Computed values

an O vacancy with added N near the interface of amorphous HfO2 on amorphous In2O3, 1.0 Å into the amorphous HfO2 from interface 1 by HISS (remark: one site in one model; the defect moves or rebonds away from this site; includes a wider rearrangement of the stack; the same calculation in HSE06 missed its lab check) -> Fermi level above the amorphous In2O3 VBM at which charge states +5 and +4 have equal formation energy 1.55 eV, Fermi level above the amorphous In2O3 VBM at which charge states +4 and +2 have equal formation energy 1.96 eV